Calculated properties

formula; space group; system; functional; remark; energy relative to the unstrained cell [meV/atom]; uniaxial stress, positive in tension [GPa]
Mo3Al8; C2/m; -1% uniaxial strain along [010]; SevenNet-0 (machine-learned potential); doubtful: it relaxed to a cell whose proportions differ from the given one's by over 8%; 0.126; -0.261